r²SCAN on HSE06 geometries predicts that a substitutional Cl atom in diamond (C) (charge -1, spin 1, about C2v symmetry, nucleus: C with 4 C at 1.53 to 1.55 Å, 2.33 Å from the atom with the most spin, mean of 4 alike) has a ∫(ρ↑ − ρ↓) dV over the atom's Voronoi cell of 0.029 electrons. transition-state theory on RPBE//r²SCAN+rVV10 predicts that the etch step (*O)3Si(CH3) + HF(g) → (*O)3SiF + CH4(g) (HF replacing CH3) on amorphous SiO2 with 4.1 Si-CH3 per nm² (1.45 nm² cell, Si site starting with 1.62, 1.64 and 1.67 Å bonds to O and one 1.85 Å bond to C) (remark: r2SCAN+rVV10 missed its lab check on barriers; may include the release of crowding strain; one patch of a glass that a learned potential made; one site of one small amorphous model) has a common logarithm of the reaction frequency per free site in s⁻¹ at 25 °C, gas supplied at 1 Torr of -26.1, a common logarithm of the reaction frequency per free site in s⁻¹ at 250 °C, gas supplied at 1 Torr of -14.0, a common logarithm of the reaction frequency per free site in s⁻¹ at 600 °C, gas supplied at 1 Torr of -7.5 and a log10 k_ads→TS (s⁻¹) at 25 °C, adsorbed state as reactant of -19.1. r²SCAN+rVV10 predicts that free-standing rs-MgO(210) (bulk space group Fm-3m, thickness of 16 cation layers) (double-sided adsorption, 2 HF per side per (2×1) cell of 39 Å²) (remark: not checked against measurements) has an effective coordination number in cation layer 1 from the surface, averaged over both faces of 4.8, an effective coordination number in cation layer 2 from the surface, averaged over both faces of 5.8, an effective coordination number in cation layer 3 from the surface, averaged over both faces of 6.0, an effective coordination number in cation layer 4 from the surface, averaged over both faces of 6.0, an effective coordination number in cation layer 5 from the surface, averaged over both faces of 6.0 and an effective coordination number in cation layer 6 from the surface, averaged over both faces of 6.0. PBEsol ΔSCF on r²SCAN+rVV10 geometries predicts that a surface Ga atom (bonded to 3 O, and to F of the adsorbate; 1.1 Å below the adsorbate-free surface's top heavy atom) beside intact adsorbed MoF6 on bare, unpassivated amorphous InGaZnO4 (adsorbed at an areal density of 0.86/nm²) (remark: its lab check passed, but had no case like this; one small patch, and a learned potential made the glass; partly dissociated, with a bond stretched by over 18%; its calibration, in a metal, may not carry over; a bond of the surface opens) has a Ga 2p3/2 binding energy (referenced to the vacuum level of the adsorbate-free surface, calibrated to one measured line) of 1123.76 eV. HSE06-D3(BJ) on r²SCAN+rVV10 geometries predicts that a bilayer of GaSe-type In2SSe (Se-In-In-S from the bottom) on InSe midway between AbbA BaaB and AbbA CbbC stacking (atomic planes listed from the bottom, A/B/C for anions, layers strained to share one in-plane unit cell) (remark: not checked against measurements) has a change in electrostatic potential from the bottom vacuum to the top vacuum of -182.2 mV. PBE0-D3(BJ)/SMD//B3LYP-D4 gives the aqueous cleavage of the Si-O bond of Si(OSiH3)2(CH3)-OSiH3 (a cluster model of a low-k organosilicate) by HF with acetic acid (3 further explicit waters, etchant at 1 mol/L, its parts already together, associative path) (remark: this method missed its lab check) an overall free-energy barrier ΔG‡ (25 °C, largest climb from the reactants or any earlier minimum) of 76.7 kJ mol⁻¹ and a log10(k_Eyring/s⁻¹) per bond at 25 °C with 1 mol/L pre-associated etchant of -0.6. B3LYP-D4/C-PCM with no outer waters predicts that [Si(C2H4NO2)(OH)5]²⁻ in aqueous solution (octahedral, singlet, ligand bound by 1 amine N; ligand, in any protonation state: glycinate) has a highest ν_harm of 3834 cm-1. DFT-HSE06 predicts that F at an interstitial site in zinc blende Ge0.5Si0.5 (ordered approximant, net defect charge -1 e) has an on-site spring constant k_min of fluorine in the most compliant direction of 4.0 eV/Å², an on-site IFC of F (intermediate axis) of 4.0 eV/Å² and an on-site force constant of F along the stiffest direction of 5.7 eV/Å². a collision-limit estimate on CCSD(T)//PBE0-D3(BJ) predicts that the gas-phase reaction SiH3Et → SiH2Et + H (remark: not checked against measurements) has an upper limit of log10 k∞ (k∞ in s⁻¹) at 200 °C of -25.9, an upper limit of log10 k∞ (k∞ in s⁻¹) at 300 °C of -18.4 and an upper limit of log10 k∞ (k∞ in s⁻¹) at 400 °C of -13.1. ωB97M-V//ωB97X-D3(BJ) gives gaseous TaCl4(OAc) (name: (acetato)tetrachlorotantalum) a Ta 5d contribution to the orbital occupied by the extra electron at the optimized anion geometry of 70 %, a Cl 3p contribution to the orbital occupied by the extra electron at the optimized anion geometry of 20 %, a C 2p contribution to the orbital occupied by the extra electron at the optimized anion geometry of 4 %, a proportion of the additional electron's orbital in the relaxed negative ion not described by the free atoms' occupied shells of 6 % and a root-mean-square radius of the excess electron's orbital at the optimized anion geometry of 1.7 Å. PBE0-D3(BJ) predicts that gaseous CoMe(CO)4 has a permanent electric dipole moment of 0.01 D, a HOMO eigenvalue of -7.48 eV, a calculated H-L gap of 6.54 eV, a ZPE correction to the electronic energy of 186.9 kJ mol⁻¹, a S° at T = 298 K of 431 J/(mol K) and a harmonic vibrational frequency of the most intense IR band of 2126 cm-1. PBE0-D3(BJ)/SMD//B3LYP-D4 predicts that the aqueous cleavage of the Si-C bond of SiF-CH2 at a corner of the cage Si4(CH2)6, whose other corners bear H (a cluster model of SiC) by HF (3 added explicit waters, c(etchant) = 1 mol/L, along the associative path) (remark: this method missed its lab check; in ωB97M-V/SMD it lies below a neighboring minimum, so is no barrier from that side; a structure keeps a stray imaginary mode) has a Gibbs free energy of the first transition state (Si-F bond formation and 2 H transfers) relative to the separated reactants at 25 °C of 133.7 kJ mol⁻¹.